First-principles data

CaAu7 [Fm-3m], neutral Au vacancy (next to 12 Au), 32-atom cell by GGA-PBEsol => density of states within about 0.4 eV of the Fermi level 0.339 states/eV per atom
Ir4La2AsP3 [P-4m2] by HSE => density of states within about 0.4 eV of the Fermi level 0.293 states/eV per atom
Al3AuLa3Si2 [P-62m] by vdW-DF-cx => density of states within about 0.4 eV of the Fermi level 0.479 states/eV per atom
CuCo3Nb2 [R-3m] by OFR2 => density of states within about 0.4 eV of the Fermi level 1.421 states/eV per atom
Ir3Nb [Pm-3m], Ir-site Sb (Sb_{Ir}), 1 in every 24 substituted by LDA => density of states within about 0.4 eV of the Fermi level 0.434 states/eV per atom
Ni5Co4Fe4 [I4/m], neutral missing Ni atom (v_{Ni}) (next to 4 Fe and 8 Ni), 26-atom host supercell by HSE => density of states within about 0.4 eV of the Fermi level 0.307 states/eV per atom, spin polarisation near the Fermi level -29.61 %, net spin moment of the cell 46.78 μB, largest spin moment on one atom 3.343 μB
Ni2NbSi2 [I4/mmm], Ni-site Al (Al_{Ni}), 1 in every 10 substituted by vdW-DF-cx => density of states within about 0.4 eV of the Fermi level 0.432 states/eV per atom
PtTa8 [Fmmm], Ta-site Ti (Ti_{Ta}) (next to 8 Ta), 1 in every 32 substituted by HSE12s => density of states within about 0.4 eV of the Fermi level 0.744 states/eV per atom
orthorhombic Cu2GeSe3 [Imm2], Se-site As (As_{Se}) (next to 3 Cu and 1 Ge), 1 in every 15 substituted by r²SCAN => density of states within about 0.4 eV of the Fermi level 0.228 states/eV per atom
orthorhombic Al6Mn, Al-site Cd (Cd_{Al}) (site 1 of 3), 1 in every 36 substituted by optB88-vdW => density of states within about 0.4 eV of the Fermi level 0.359 states/eV per atom
LaPo [Fm-3m] by rev-vdW-DF2 => density of states within about 0.4 eV of the Fermi level 0.613 states/eV per atom
Co2Ni2GeSi3 [Pm], neutral Si-on-Ge antisite, 32-atom cell by GGA-PBEsol => density of states within about 0.4 eV of the Fermi level 0.360 states/eV per atom
Cs4O5At [I4], neutral missing O atom (v_{O}) (site 2 of 2), 30-atom host supercell by HSE (remark: doubtful: the average over energy may be far from the value at the Fermi level itself, and can even change the other way) => density of states within about 0.4 eV of the Fermi level 0.187 states/eV per atom
CaMgNiGe2 [I-4m2], neutral O interstitial, 25-atom cell by HSE => density of states within about 0.4 eV of the Fermi level 0.289 states/eV per atom
Co3Fe5B8 [Pmm2], B-site C (C_{B}) (site 6 of 8), C doping level: 6.25% by GGA-PBEsol => density of states within about 0.4 eV of the Fermi level 0.707 states/eV per atom, spin polarisation near the Fermi level -26.64 %, net spin moment of the cell 7.723 μB, largest spin moment on one atom 1.239 μB
NiAs-type AlP, Al-site Se (Se_{Al}), 1 in every 18 substituted by HSE12s => density of states within about 0.4 eV of the Fermi level 0.072 states/eV per atom